Computed values

| compound | symmetry | system | method | remark | ideal work of separation to form two relaxed surfaces [J m⁻²] |
|---|---|---|---|---|---|
| copper (Cu) | Fm-3m | (100) cleavage with Se replacing Cu atoms at the fracture plane, 3.92 Se atoms/nm² (1 per 4 primitive surface cells), charge-neutral supercell, cleaved between atomic layers 1.79 Å apart | PBEsol on rescaled r2SCAN geometries | not checked against measurements | 2.60 |
| elemental ruthenium (Ru) | P6$_{3}$/mmc | (0001) cleavage with Ge replacing Ru atoms at the fracture plane, 3.95 Ge atoms/nm² (1 per 4 primitive surface cells), charge-neutral supercell, cleaved between atomic layers 2.13 Å apart | r²SCAN | not checked against measurements; r2SCAN probably overstates the clean faces' magnetism | 4.76 |
| Mo | Im-3m | cleavage through a sheet of Nb on Mo sites in the (100) plane, 2.52 Nb per nm² or 1 per 4 primitive cells of the plane, neutral cell, cut between atomic planes 1.58 Å apart | PBEsol on rescaled r2SCAN geometries | not checked against measurements; may be of another magnetic state | 7.03 |